Calculated properties

When trigonal Ba3SrTaNbO9 (No. 156) (under biaxial strain of +3% in the (0001) plane) is calculated with HSE (remark: doubtful: two programs disagree under PBEsol), the energy relative to the unstrained structure is 15.72 meV/atom.
When rhombohedral Cs3Rb2AuSbP (No. 160) is calculated with DD-RSH-CAM, the calculated Eg^dir is 2.047 eV.
We ran PBEsol+DMFT on cubic FeIn4 (No. 229) and found that its largest long-lived d-shell local moment in the paramagnetic state is 1.067 μ_B, its largest instantaneous d-shell magnetic moment is 1.965 μ_B and its mass enhancement m*/m is 1.872.
We ran TASK on cubic Cs3SO4H (No. 215) and found that its me* is 0.61 m_e.